crystal & symmetry & system & method & remark & result \\
\hline
TS1 (SiF$_{3}$-N(CH$_{3}$)$_{2}$ + HF, Si–N cleavage, SiCN cluster model, aq.) & - & 3 further explicit waters, etchant at 1 mol/L, associative path; at this point: Si-F forms and H transfer & B3LYP-D4/C-PCM & - & Si(central)–N(leaving) bond length 1.702 Å; imaginary frequency magnitude 189 cm^-1; Si-F distance (forming bond) 2.375 Å; ∠(forming bond, bond to LG) 86 deg \\
SiH$_{3}$ adsorbed on Ru/Si-terminated CsCl-type RuSi(110) precovered with 12.3 O per nm² & - & A = 0.97 nm² & rev-vdW-DF2 & this method missed its lab check on clean surfaces; the surface itself rearranges; the layer rearranges into a lower form than its reference; the search may have missed a lower arrangement of the layer; may include a further rebuilding of the surface & E$_{f}$ (vs. SiH$_{4}$(g), H$_{2}$(g)) -0.19 eV; ΔE$_{ads}$ relative to the clean surface (positive = weaker adsorption) 1.15 eV \\
a-InGaZnO$_{4}$ & - & Ga atom (bonded to 5 O; 3.42 Å from the defect) at an O vacancy (charge +2; the missing O was bonded to 3 In; nearest metals In at 2.1 Å, In at 2.2 Å, In at 2.4 Å, Ga at 3.2 Å and In at 3.3 Å) & r²SCAN & such values missed their lab check; a learned potential made the glass & C_Q(⁷¹Ga) -20.8 MHz; electric-field-gradient (EFG) asymmetry η 0.24 \\
otherwise bare GaN(10-10) & - & reaction NH3(g) + CH3* → NH2* + CH4(g) (exchange with a surface group; the molecule's H atom bonds to the surface group's C atom, and the rest of the molecule stays on the surface) at a surface Sc atom next to N, co-adsorbed H on an adjacent N, slab supercell with 1.32 nm² surface area per side & r2SCAN+rVV10 & - & Bader net atomic charge on the reacting Sc atom, transition state 1.95 e; Bader net atomic charge on the reacting C atom, transition state -0.48 e; Bader net atomic charge on the reacting N atom, transition state -1.25 e; Bader net atomic charge on the reacting H atom, transition state 0.38 e \\
GaN (gallium nitride) & #186 & interstitial Ni atom at a perfect basal ⟨a⟩ screw dislocation, Burgers vector 1/3⟨11-20⟩, line along ⟨11-20⟩, core structure: shuffle set, in the middle of a six-membered ring, one defect per 12.7 Å of line & HSE06 on r2SCAN geometries & the same calculation in r2SCAN missed its lab check in Si & E$_{b}$ to the dislocation (E$_{b}$ > 0 attractive), E$_{F}$ − E$_{VBM}$ = 0.16 eV 1.81 eV; E$_{b}$ to the dislocation (E$_{b}$ > 0 attractive), E$_{F}$ − E$_{VBM}$ = 2.98 eV 2.47 eV \\
amorphous indium gallium zinc oxide with an atomic ratio of In:Ga:Zn = 5:1:3 & - & O atom (bonded to 1 In, 2 Ga and 1 Zn; 3.33 Å from the defect) at interstitial H (charge -1; as H on metal; nearest metals Zn at 1.7 Å, Zn at 1.9 Å, In at 2.3 Å, Ga at 2.4 Å and Zn at 3.1 Å) & LAK on r2SCAN geometries & such values missed their lab check; a learned potential made the glass; usually not the lowest form at this charge & ¹⁷O quadrupole coupling constant (C_Q) -3.18 MHz \\
Ag_i in amorphous GeSe$_{2}$ & - & charge state q = +1, electron chemical potential at midgap, average over the cells' most stable sites & DD-PBE0 on r2SCAN geometries & not checked against measurements; a learned potential made the glass; the guest binds to a flaw of the glass in some cells; the glass settled further in some cells & solution energy relative to a free Ag atom -2.30 eV \\
Ce-doped rutile TiO$_{2}$ (1 Ce replacing Ti in 16 formula units) & - & stress-free, space group Cm, the ideal rutile cell's axes a ≤ b & PBEsol on r2SCAN+rVV10 geometries & this method missed its lab check; the rutile cell can't hold a distortion that may lower it & optical dielectric constant along the a axis 7.20; optical dielectric constant along the b axis 7.21; ε^∞_cc 8.61 \\
amorphous ternary oxide containing indium and zinc in a mole ratio of 1 to 2 & - & O atom (bonded to 1 In and 3 Zn; 3.32 Å from the defect) at an O vacancy with one H 2.6 Å away (charge -1; as H on metal; the missing O was bonded to 2 In and 1 Zn; the metals nearest to the vacant site are Zn at 1.7 Å, In at 1.7 Å, In at 1.9 Å, In at 3.2 Å and Zn at 3.7 Å) & r²SCAN & not checked against measurements; a learned potential made the glass; metals trap two of the electrons, and in HSE06 such forms are almost never as stable as charge +1; without the cell's charged background, about 0.2 eV higher per unit of positive charge; with the core hole its sign may differ & initial-state O 1s binding energy relative to the average for oxygen in the defect-free film 0.27 eV; initial-state O 1s core-level binding energy shift relative to the same atom in the defect-free structure 0.11 eV \\
Sr:Hf$_{0.5}$Zr$_{0.5}$O$_{2}$ in the antipolar Pbca phase, 3.12 cation% Sr, with compensating V_O on 1.56% of O sites & - & epitaxially strained to the (001) plane of the polar phase at -1% biaxial strain, in its own lowest-energy orientation, single Zr$_{16}$Hf$_{15}$SrO$_{63}$ SQS & GGA-PBEsol & not checked against measurements & shortest edge length of the pseudo-cubic unit cell 4.990 Å; length of the middle pseudocubic axis 5.111 Å; longest pseudocubic lattice constant 5.200 Å \\
InAl3As4 & P-43m & S on As's site, an ordered alloy & r2SCAN with HSE06 band edges & a charge may not be stable; a further charge may be stable; this method missed its lab check & most positive stable charge state 1 e; lowest stable charge state -1 e \\
the reaction AlCl3* → AlCl2* + Cl* on Al-terminated θ-CuAl2(001) precovered with 2.2 hfac per nm² & - & 1.83 nm² cell, hfac: hexafluoroacetylacetonate & r2SCAN+rVV10//rev-vdW-DF2 & the same calculation in rev-vdW-DF2 missed its lab check on clean surfaces' barriers; the layer rearranges into a lower form than its reference; the surface itself rearranges; counts from the reactant's rearranged layer; the search may have missed a lower arrangement of the layer & activation energy from the adsorbed reactant 0.55 eV \\
reconstructed clean C54-TiSi$_{2}$(001) after adsorption of 5.1 I per nm² & - & cell area 1.57 nm² & r2SCAN+rVV10 & a rebuilt layer, which a real surface needn't reach; from a provisional projection & mean I-Ti ICOHP for added I bonded to 1 Ti -3.57 eV; mean ICOBI per I–Ti bond, added I with 1 Ti neighbors 0.87 \\
three-coordinated Si defect (2 × Si, 1 × O neighbors) near the interface of Si(001) with a SiO$_{2}$/HfO$_{2}$ stack, SiO$_{2}$ next to the Si & - & 0.6 Å into the Si from interface 1, the upper (001) face of Si against SiO2, total charge 0, reaction: Si• + HCl → Si-Cl + H & HISS & one path at one site in one model; not checked against measurements & reaction energy ΔE$_{r}$ with non-interacting reactants and non-interacting products 0.61 eV \\
beta-Si3N4 & P63/m & Ge on Si's site next to P on Si's site, net spin 1 μB at charge -2 and 0 μB at charge -3 & HISS & it has rearranged away from the named sites; one charge is never the lowest (negative U); the pair isn't bound at some charges; such values missed their lab check & reorganization energy in charge state -2, from the optimized geometry of charge state -3 1.46 eV; electron–phonon coupling strength (Huang–Rhys factor) in charge state -2, from the geometry of charge state -3 29; ħΩ (charge -2, -2/-3 configuration coordinate) 46 meV; reorganization energy in charge state -3, from the optimized geometry of charge state -2 1.33 eV; electron–phonon coupling strength (Huang–Rhys factor) in charge state -3, from the geometry of charge state -2 23; ħΩ (charge -3, -2/-3 configuration coordinate) 54 meV \\
antiferrodistortive STO & - & vanadium at the titanium position, charge 0, spin 1/2, about C1 symmetry, nucleus: Ti with 6 O at 1.87 to 2.05 Å, 3.87 Å from the atom with the most spin, mean of 2 alike & DD-PBE0 on HSE06 geometries & some of the distortion may be the host's own & spin density integrated over the atom's Voronoi cell 0.010 electrons \\
w-AlN(0001) capacitor (W(110) electrodes, shorted, V = 0) & - & 8 cation planes thick, bcc W strained to fit the film, abrupt single-domain model, polarized from bottom to top, with one N vacancy in the layer of cation plane 7 from the bottom, one per 42 Å², neutral cell, planes counted from the interface that the polarization points away from & r2SCAN+rVV10 & not checked against measurements & shift of the local bands in cation layer 7 caused by the defect, measured from the Fermi energy -1.16 eV; shift of the local bands in cation layer 8 caused by the defect, measured from the Fermi energy -0.30 eV \\
the reaction SiHCl3* → SiCl3* + H* on Si-terminated Mo3Si(110) precovered with 7.4 Br per nm² & - & 1.35 nm² cell & r2SCAN+rVV10//rev-vdW-DF2 & the same calculation in rev-vdW-DF2 missed its lab check on clean surfaces' barriers; the layer rearranges into a higher form than its reference, and a lower one may exist; DFT didn't follow the whole path; it binds differently on the clean surface; the clean surface's value is doubtful & change in transition-state energy from the clean surface, with both energies relative to the gas 1.53 eV \\
2H-aluminum nitride & - & calcium at the aluminum position paired with a vacant nitrogen site, net spin moment: 1 μB for charge +1, 0 μB for charge 0 & r²SCAN & - & total mass-weighted distortion ΔQ (+1/0) 3.37 amu^½ Å; maximum atomic displacement between charge states +1 and 0 0.52 Å \\
dissociation of adsorbed N$_{2}$H$_{4}$ into adsorbed NH$_{2}$NH and H on Ru(10-15) at an EtCp precoverage of 1.8 nm⁻² & - & A = 1.69 nm² & optB88-vdW//rev-vdW-DF2 & the same calculation in rev-vdW-DF2 missed its lab check on clean surfaces' barriers; any barrier to entering the layer is left out & energy of the activated complex relative to the reactant in the gas phase -0.81 eV \\
vapor-phase conversion of PtF$_{6}$ to Pt(N(CH$_{3}$)$_{2}$)F$_{5}$ by ligand exchange with SiH$_{3}$N(CH$_{3}$)$_{2}$ (byproduct SiH$_{3}$F) & - & - & ωB97X-D3(BJ) & - & TS entropy for step 2 of 2 at 298 K and 1 bar relative to the separated reactants, triplet path -127.3 J/(mol K); ZPVE correction to ΔH‡ (triplet path, step 2 of 2, separated-reactant reference) -7.7 kJ mol⁻¹ \\
polar orthorhombic (Pca21) Hf0.5Zr0.5O2 with Sr on 3.12% of the cation sites, compensating vacancies on 1.56% of the O sites and uncompensated vacancies on 3.12% of the O sites & - & stress-free, one quasi-random Zr16Hf15SrO61 cell & r2SCAN+rVV10 & not checked against measurements & computed band gap (counting any defect levels) 1.3 eV \\
amorphous indium gallium zinc oxide with an atomic ratio of In:Ga:Zn = 1:1:4 & - & O atom (neighbours Ga at 1.85 Å (which has 4 O), Zn at 1.94 Å (4 O), In at 2.05 Å (2 O); 3.57 Å from the defect) at an O vacancy holding one H (charge 0; as H on metal; the missing O was bonded to 1 In and 2 Zn; nearest metals Zn at 1.8 Å, Zn at 1.9 Å, In at 2.5 Å, Zn at 2.8 Å and In at 3.0 Å) & HSE06 on r2SCAN geometries & not checked against measurements; a learned potential made the glass; this form is never the stable one in HSE06 & isotropic component of the ¹⁷O hyperfine tensor -43.1 MHz; ¹⁷O hyperfine principal value (smallest in magnitude) -23.1 MHz; principal value of A(¹⁷O) with the second-largest magnitude -23.1 MHz; principal value of A(¹⁷O) with the largest magnitude -83.2 MHz \\
alpha-quartz SiO2 & P3221 & B on Si's site next to interstitial Cu, net spin 0 μB at charge 0 and 1 μB at charge -1 & r²SCAN & one charge is never the lowest (negative U); such energies were too low in their lab check & vertical photoionization energy for electron emission from charge state -1 3.36 eV; vertical PL energy, valence band hole captured by the defect at q = -1 3.24 eV \\
amorphous Ta2O5 & - & one Ne atom & r2SCAN+rVV10 & not checked against measurements; a learned potential made the glass; in some cells the top is approximate, as no saddle converged, or the barrier is only a lower bound for its path & energy barrier for permeation from the gas phase to the highest saddle point on the most favourable path through the glass, median across 5 simulation cells 1.33 eV; activation energy for permeation with ZPE correction (peak of the most favourable route through the glass, measured from the free gas, median across 5 cells) 1.37 eV; median diffusion barrier over 5 cells (highest point on the lowest-barrier path through the glass, relative to the lowest-energy site) 1.46 eV; diffusion barrier including zero-point energy, from the lowest-energy site to the top of the easiest path through the glass (median over 5 cells) 1.48 eV \\
monoclinic HfO2(010) between Mo(110) electrodes & - & added Al atom (bonded to 1 O at 1.93 Å and 8 Mo at 2.71 to 3.14 Å; in the electrode's outer plane) at Al on Mo's site (in the electrode's outer plane) in a stack & r2SCAN ΔSCF & atoms' shifts narrowly missed their lab check; one small model of the interface; the oxide's binding energies are probably too high & Al 2p CEBE (zero at E$_{F}$, scale calibrated to one measured line) 72.95 eV \\
Si dangling bond (backed by three O) after F addition, near the SiO$_{2}$/Si(111) interface & - & z = 4.8 Å into amorphous SiO$_{2}$, with z = 0 at interface 2 & HSE & one site in one model; the site was built around H, so may be tight; a lower structure may be missing; not checked against measurements & binding energy E$_{b}$ referenced to an isolated F atom, positive for a bound state, with the defect charge unchanged at 0 6.95 eV; energy required to remove F as a free atom with E$_{F}$ at the top of the Si valence band 6.94 eV; E$_{bind}$ (isolated F atom reference, E$_{F}$ = E$_{V}$ + E$_{g}$/2 of Si, > 0 if bound) 6.95 eV; binding energy referenced to a single F atom in vacuum (n-type limit with E$_{F}$ at the Si CBM, positive for exothermic binding) 6.95 eV \\
Si(100)-(2×1), with one F on each dimer atom & - & etch step (*Si)2(*SiF)Si• + SF4(g) → (*Si)2(*SiF)SiF + SF3(g) (the dangling bond taking F from SF4), 1.18 nm² cell & HSE06-D3(BJ)//r2SCAN+rVV10 with a ωB97M-V cluster correction & not checked against measurements; a structure isn't fully relaxed & reaction energy from separated reactants to separated products -1.61 eV; desorption energy of the gas-phase product 0.14 eV \\
MoO$_{2}$Cl$_{2}$⁻ + H$_{2}$O⁺ ion-pair channel of gas-phase MoO$_{2}$Cl$_{2}$(OH$_{2}$) under electron impact & - & - & CCSD(T)//ωB97X-D3(BJ) & not checked against measurements; some of this molecule's thresholds have a large triples correction & thermochemical threshold at 0 K 10.34 eV \\
bare r-TiO$_{2}$(110) (r = rutile) & - & ligand transfer O* + Hacnac → O-H* + acnac* (acnac = 4-iminopent-2-en-2-olate), which hands acnac to a top Ti atom (originally bonded to 5 O), cell area 1.15 nm² & transition-state theory on rev-vdW-DF2//r2SCAN+rVV10 & not checked against measurements; sensitive to the slab's thickness & log10 of the rate constant (s⁻¹) from the adsorbed state at 150 °C 7.2; log10 of the rate constant (s⁻¹) from the adsorbed state at 250 °C 8.3; log10 of the rate constant (s⁻¹) from the adsorbed state at 350 °C 9.0 \\
interstitial Fe near the interface of Si4O5N2 on Si(001) & - & 0.2 Å into the Si from interface 2, bonded to 1 N + 4 Si at charge +2, bonded to 1 N + 5 Si at charge -1, Fermi level at the VBM of Si, against bcc Fe & HISS & one site in one model; includes a wider rearrangement of the stack; not converged with the cell's size; a hybrid's energy for a metal is a doubtful reference; not checked against measurements & formation energy, charge state +2 1.75 eV; formation energy, charge state -1 4.71 eV \\
OH-terminated m-HfO$_{2}$(001) (7.6 bridging OH nm⁻²) & - & surface Hf atom (bonded to 6 O, and to Br of the adsorbate; 1.1 Å below the adsorbate-free surface's top heavy atom) beside reacted HBr (split into Br (on Hf) and H (on O)), adsorption density 0.95 nm⁻² & r2SCAN ΔSCF on r2SCAN+rVV10 geometries & its lab check passed, but had no case like this; other products may be lower; less sure for a transition metal in a compound & ΔE$_{B}$(Hf 4f7/2) relative to the substrate line 0.32 eV; initial-state contribution to the Hf 4f7/2 core-level shift relative to the substrate peak 0.20 eV; Hf 4f7/2 XPS shift due to final-state effects, measured from the substrate's own peak 0.12 eV \\